When polar orthorhombic (Pca21) ZrO<sub>2</sub> with Mg on 3.12% of the cation sites and compensating vacancies on 1.56% of the O sites ((001)-oriented film at -2% biaxial strain, single Zr<sub>31</sub>MgO<sub>63</sub> special quasirandom structure) is calculated with r²SCAN+rVV10, the crystal density is 6.073 g/cm^3 and the effective polar phonon frequency is 318 1/cm.
When Si-site Cr (Cr<sub>Si</sub>) in tetragonal ordered Ge<sub>0.25</sub>Si<sub>0.75</sub> (P-4m2, no. 115) (ordered alloy, Wyckoff position 2g with 2 Si and 2 Ge neighbors at an average distance of 2.38 Å) is calculated with hybrid DFT (HSE06) (remark: less sure for a partly filled d or f shell; this method missed its lab check), the (0/-1) thermodynamic transition level above the valence band edge is 0.74 eV and the (0/-1) thermodynamic transition level below the conduction band edge is 0.19 eV.
When gaseous WCl5(NCMe)⁺ (singlet, cation of: (acetonitrile)pentachlorotungsten) is calculated with ωB97X-D3(BJ), the E<sub>ZPE</sub> is 1.502 eV.
We ran DFT (r2SCAN) on interstitial O in a non-crystalline In-Ga-Zn mixed oxide (In:Ga:Zn = 2:1:2 by moles of metal) (peroxide site, bond lengths at q = 0: O(1)–Zn 2.00 Å, O(1)–In 2.14 Å, O(2)–Zn 1.93 Å, O(2)–In 2.27 Å) (remark: a learned potential made the glass; not checked against measurements, and a related check on crystals missed; a single hole may be bound too weakly; one site in one model) and found that its (0/-1) thermodynamic transition level below the conduction band edge is -0.04 eV, its (-1/-2) thermodynamic transition level below the conduction band edge is 0.49 eV, its (0/-1) thermodynamic transition level above the valence band edge is 1.24 eV and its (-1/-2) thermodynamic transition level above the valence band edge is 0.72 eV.
We ran rev-vdW-DF2//r²SCAN+rVV10 on the reaction AsH2C(CH3)3(g) → AsHC(CH3)3* + H* (dissociative adsorption) at neighbouring atoms of two dimers in one row (bare Si and bare Si) on bare silicon (001) wafer surface, 2×1 reconstructed (2.36 nm² surface cell) (remark: not checked against measurements) and found that its pre-reaction adsorption energy, negative when bound is -1.31 eV.
When the gas-phase reaction TaMeF4 → TaF4 + Me is calculated with a collision-limit estimate on ωB97M(2)//PBE0-D3(BJ) (remark: not checked against measurements), the log10 of the upper-bound first-order rate constant (s⁻¹) in the high-pressure limit at 200 °C is -14.4, the log10 of the upper-bound first-order rate constant (s⁻¹) in the high-pressure limit at 300 °C is -8.8 and the log10 of the upper-bound first-order rate constant (s⁻¹) in the high-pressure limit at 400 °C is -4.8.
We ran DD-PBE0 on r²SCAN geometries on interstitial Cu in amorphous Zr<sub>2</sub>Al<sub>2</sub>O<sub>7</sub> (charge state q = +1, arithmetic mean over cells) (remark: not checked against measurements; a learned potential made the glass) and found that its diffusion barrier for 10 Å of travel starting at the global-minimum site is 1.39 eV.
When V_O + H near the interface of a-HfO<sub>2</sub> on a-InGaZnO<sub>4</sub> (5.7 angstroms inside the HfO<sub>2</sub> (amorphous) from interface 1) is calculated with HISS (remark: one site in one model; shallow levels aren't counted; the passivant doesn't stay bonded at the defect; includes a wider rearrangement of the stack), the charge state stable throughout the band gap of amorphous InGaZnO<sub>4</sub> is 3 e.
We ran LAK on r²SCAN geometries on the 24 In atoms in a-InGaZnO<sub>4</sub> obtained at a quenching rate of 3 K ps⁻¹ (non-defective cell, melt-quench realization 3) (remark: such values missed their lab check, which had only other elements; a learned potential made the glass) and found that its mean absolute C_Q(¹¹⁵In) (all sites) is 201 MHz, its average absolute nuclear quadrupole coupling constant (C_Q) of ¹¹⁵In for the 9 sites with 5-fold oxygen coordination is 202 MHz and its average absolute nuclear quadrupole coupling constant (C_Q) of ¹¹⁵In for the 14 sites with 6-fold oxygen coordination is 193 MHz.
We ran r²SCAN+rVV10 on wurtzite ZnS with Cd on 25% of the cation sites (stress-free, one quasi-random Zn36Cd12S48 cell) (remark: not checked against measurements) and found that its electromechanical coupling coefficient k_t² is 0.9 %.
We ran ωB97X-D3(BJ) on gaseous AuI2 (name: gold diiodide) and found that its harm. freq. (mode 1/4, ascending) is 24 1/cm, its harm. freq. (mode 2/4, ascending) is 59 1/cm, its harm. freq. (mode 3/4, ascending) is 182 1/cm and its harm. freq. (mode 4/4, ascending) is 255 1/cm.
We ran ωB97M-V//r²SCAN+rVV10 on the reaction In(NMe2)* + 2 F* → In vacancy + InF2(NMe2)(g) at a top In atom (originally bonded to 3 O and 3 F) on fluorinated bixbyite In<sub>2</sub>O<sub>3</sub>(111) with 3.4 F/nm² (1.78 nm² surface cell) (remark: not checked against measurements) and found that its energy to desorb the etch product is 6.30 eV.
We ran hybrid DFT (HSE06) on SrIr2B2 (Fddd) (r2SCAN structure, axes a < b < c) and found that its areal ballistic conductance for transport normal to the (111) plane is 0.144 ×10¹⁵ S/m².
We ran DFT (r2SCAN) on a freestanding (010) thin film (t = 0.62 nm) of orthorhombic TiSi<sub>2</sub> (Fddd, no. 70) (a < b < c setting, 9 atomic planes, Si-terminated top and bottom, as-cut spacing of 0.72 Å to the next Ti plane, 300 K, I ∥ [100]) (remark: not checked against measurements) and found that its ballistic conductance per unit width is 4.02 G₀/nm, its ballistic conductance per unit cross-sectional area is 0.505 ×10¹⁵ S/m², its ballistic conductance per area normalized to the bulk value is 0.754 and its σ/σ<sub>bulk</sub> in the constant relaxation time approximation with τ = τ<sub>bulk</sub> is 0.478.
When a H–Al defect pair (H<sub>i</sub>–Al<sub>Hf</sub>) in monoclinic ordered Hf<sub>0.5</sub>Zr<sub>0.5</sub>O<sub>2</sub> (Pc, no. 7) (polar orthorhombic phase, alternating Hf/Zr (001) layers, charge state -2) is calculated with DFT (r2SCAN) (remark: such values missed their lab check), the O 1s initial-state CLS (binding-energy scale, perfect-crystal reference) of one atom at a distance of 1.4 Å from the defect centre is -0.44 eV, the O 1s initial-state CLS (binding-energy scale, perfect-crystal reference) of one atom at a distance of 1.6 Å from the defect centre is -0.28 eV, the O 1s initial-state CLS (binding-energy scale, perfect-crystal reference) of one atom at a distance of 2.3 Å from the defect centre is -0.78 eV, the O 1s initial-state CLS (binding-energy scale, perfect-crystal reference) of one atom at a distance of 2.4 Å from the defect centre is -0.12 eV, the O 1s initial-state CLS (binding-energy scale, perfect-crystal reference) of one atom at a distance of 2.6 Å from the defect centre is -0.43 eV and the O 1s initial-state CLS (binding-energy scale, perfect-crystal reference) of one atom at a distance of 3.0 Å from the defect centre is -0.19 eV.
We ran RPBE on rescaled r²SCAN geometries on a freestanding (110) thin film (t = 0.42 nm) of cubic RuAl (Pm-3m, no. 221) (2 monolayers, 300 K, transport along [1-10]) (remark: not checked against measurements) and found that its Sharvin conductance per width G<sub>Sh</sub>/W at a Fermi-level offset of -0.2 eV is 5.65 G₀/nm, its Sharvin conductance per width G<sub>Sh</sub>/W at a Fermi-level offset of -0.1 eV is 6.19 G₀/nm, its Sharvin conductance per width G<sub>Sh</sub>/W at a Fermi-level offset of +0.1 eV is 4.89 G₀/nm and its Sharvin conductance per width G<sub>Sh</sub>/W at a Fermi-level offset of +0.2 eV is 4.42 G₀/nm.